Simulation summary

When a neutral Zr vacancy defect in Zr$_{2}$Ir in I4/mcm, #140 (Zr-rich case, periodic cell with 24 atoms) is calculated with r2SCAN, the ΔE$_{f}$ is 2.97 eV.

We ran PET-OMAD-S+D3(BJ) (machine-learned potential) on N replacing C (site 1 of 2) in SiC in Cmc2$_{1}$, #36 (biaxial ε$_{∥}$ = +2% on (11-20), doping level 1/16) and found that its ΔE$_{sub}$ is -1.43 eV.